Calculated properties

## bcc W Σ7(321)[-111] symmetric tilt GB with Ni solute, segregant areal density 1.06 nm^-2
PBEsol results
remark: the same calculation in r2SCAN missed its lab check
segregation energy at the most stable site, relative to the most stable site in bulk W (negative = bound): -1.36 eV